When the (001) face of ZrTaC [C2/m, monoclinic] is calculated with DFT-r2SCAN, the surface energy γ is 2.08 J/m2.
We ran DFT-r2SCAN on the (301) surface of SrCu9Si2 [I41/amd] and found that its surface energy γ is 1.45 J/m2.
We ran DFT-r2SCAN on the (032̄) face of Mn₃Fe₉Rh [P1, triclinic] and found that its surface energy γ is 2.37 J/m2.
We ran r²SCAN+rVV10 on the (100) face of C₂HN₇O₆ [P2₁/c, monoclinic] and found that its surface energy γ is 0.21 J/m2.
We ran r²SCAN+rVV10 on the (101) surface of Pt3TlAs [P4/nmm] and found that its surface energy γ is 0.92 J/m2.
When the (210) surface of TiNbAs [Pnma] is calculated with DFT-r2SCAN, the surface energy γ is 1.67 J/m2.
When the (11-1) surface of CaGeO3 [C2/c] is calculated with DFT-r2SCAN, the surface energy γ is 0.83 J/m2.
When the (110) face of Mg₁₆Ti₇GeO₃₂ [C2, monoclinic] is calculated with DFT-r2SCAN (remark: may be polar), the surface energy γ is 1.79 J/m2.
We ran DFT-r2SCAN on the (100) face of Ag₂HgGeTe₂S₂ [C2, monoclinic] and found that its surface energy γ is 0.22 J/m2.
We ran DFT-r2SCAN on the (213̄0) face of Zr₅SiSb₃ [P6₃/mcm, hexagonal] and found that its surface energy γ is 1.35 J/m2.
When the (001) face of Ag₂CdSiTeSe₃ [Cm, monoclinic] is calculated with r²SCAN+rVV10, the surface energy γ is 0.36 J/m2.
When the (10-11) surface of Hf2PbB [P63/mmc] is calculated with DFT-r2SCAN, the surface energy γ is 1.88 J/m2.
We ran DFT-r2SCAN on the (001) face of tetragonal SrMoO₄ and found that its surface energy γ is 0.52 J/m2.
We ran r²SCAN+rVV10 on the (100) surface of PdAg7 [Fm-3m] and found that its surface energy γ is 1.38 J/m2.
When the (132) face of Cd₂ZnSe₃ [Imm2, orthorhombic] is calculated with r²SCAN+rVV10, the surface energy γ is 0.49 J/m2.
When the (101) face of Hf₂Ti₂N₃ [C2/m, monoclinic] is calculated with DFT-r2SCAN, the surface energy γ is 1.96 J/m2.
We ran r²SCAN+rVV10 on the (10-1) surface of Ag3InI6 [C2] and found that its surface energy γ is 0.20 J/m2.
We ran DFT-r2SCAN on the (101) face of LiCu₃ [I4/mmm, tetragonal] and found that its surface energy γ is 1.33 J/m2.
When the (120) face of Y₆Bi₁₇CoO₃₆ [P1, triclinic] is calculated with DFT-r2SCAN (remark: perhaps lowered by a distortion), the surface energy γ is 0.42 J/m2.
We ran DFT-r2SCAN on the (110) face of BeSnAsP [Cc, monoclinic] (remark: may be polar) and found that its surface energy γ is 0.98 J/m2.
When the (011̄2) face of NiPtF₆ [R3̄, rhombohedral] is calculated with r²SCAN+rVV10, the surface energy γ is 0.67 J/m2.
We ran r²SCAN+U+rVV10 on the (010) surface of alpha-CuV2O6 [P-1] and found that its surface energy γ is 1.03 J/m2.
When the (011̄2) face of Y₃VCo₈ [R3m, rhombohedral] is calculated with DFT-r2SCAN, the surface energy γ is 1.74 J/m2.
We ran DFT-r2SCAN on the (101̄0) face of TbNiAl [P6̄2m, hexagonal] (no spin) and found that its surface energy γ is 1.54 J/m2.
We ran DFT-r2SCAN on the (110) surface of Heusler Cu2TiIn [Fm-3m] and found that its surface energy γ is 1.54 J/m2.
When the (112̄0) face of Nb₅CuSn₃ [P6₃/mcm, hexagonal] is calculated with r²SCAN+rVV10, the surface energy γ is 2.14 J/m2.
We ran DFT-r2SCAN on the (100) face of chalcopyrite BeGeP₂ and found that its surface energy γ is 1.18 J/m2.
We ran DFT-r2SCAN on the (010) surface of Cu2HgGeSeS3 [Cm] and found that its surface energy γ is 0.47 J/m2.
We ran DFT-r2SCAN on the (010) surface of CaPd4P3 [Pnma] and found that its surface energy γ is 0.77 J/m2.
When the (100) face of MnCo [Pm3̄m, cubic] is calculated with DFT-r2SCAN, the surface energy γ is 2.32 J/m2.
When the (0001) face of Ti₁₀Ga₃Sb₃ [P6̄2m, hexagonal] is calculated with DFT-r2SCAN, the surface energy γ is 1.54 J/m2.
When the (111̄) face of CaMg₁₁Al [C2/m, monoclinic] is calculated with DFT-r2SCAN, the surface energy γ is 0.75 J/m2.